Calculated properties

crystal, space group, theory, remark, net magnetic moment [μB/atom]
Mg6 O8 Ti1, #225, HSE06, -, 0.00
Cr1 In3 O6, #206, r2SCAN, -, 0.00
Ni6SbTe2, I4mm, r²SCAN+rVV10, -, 0.00
C1 Ga3 N3 Si1, #156, HSE06+D3, -, 0.00
Hf1 Sb1 Zr1, #62, r2SCAN, -, 0.00
Ca2 Hf1 O4, #12, r2SCAN, -, 0.00
O6 Rb1 W2, #160, HSE06, -, 0.11
K3 Te4 Tl4, #71, PBEsol, -, 0.00
trirutile Al₂TeO₆, -, r2SCAN, -, 0.00
Ga4 Sb2 Se1 Sn1, #82, r2SCAN, -, 0.00
chromium(III) borate, #167, r2SCAN, -, 0.00
Ru3Si, P4/mmm, r2SCAN, -, 0.00
Cd2 S3 Zn1, #36, r2SCAN, -, 0.00
Cs2 Ge1 S3, #64, r²SCAN+rVV10, -, 0.00
barium manganese arsenide, #164, r2SCAN, -, 0.00
La4As2O9, P1, r²SCANh, -, 0.00
Cl3 La3 S1, #214, r²SCAN+rVV10, -, 0.00
Ge4 Hf2 Zr3, #14, r2SCAN, -, 0.00
Ba3 Hg1 Tl1, #63, r²SCAN+rVV10, -, 0.00
Ag1 Cd5, #8, r2SCAN, -, 0.00
Ag4 Al1 Ca1, #65, r2SCAN, -, 0.00
As2 Ba1 O6, #15, r2SCAN, -, 0.00
monoclinic ZrO2, P21/c, r²SCANh, -, 0.00
Bi12 O20 Sb1, #197, r2SCAN, -, 0.00
forsterite (magnesium orthosilicate), -, r²SCAN+rVV10, -, 0.00
Ga5 Te8 Tl3, #89, r2SCAN, -, 0.00
Co3 O8 Zn2, #186, r2SCAN, the magnetic order is undecided, 0.23
sodium orthotitanate, #2, HSE06, -, 0.00
Cs1 S8 Sb5, #8, r²SCAN+rVV10, -, 0.00
Ni3 Pa1, #194, r2SCAN, -, 0.00
Be1 Mg1 O4 Zn2, #31, r2SCAN, -, 0.00
Si4 Ti5, #92, r2SCAN, -, 0.00